an interstitial C atom at the 48.9° asymmetric Σ51 grain boundary (1 -4 0)/(-10 -2 7) of bcc Mo (site 77 of 123, sorted from most to least stable with an ML potential, 0.81 solute atoms nm⁻²) was studied in r²SCAN (remark: not checked against measurements), where its segregation energy relative to the most stable bulk Mo site (negative = bound) equals -0.77 eV.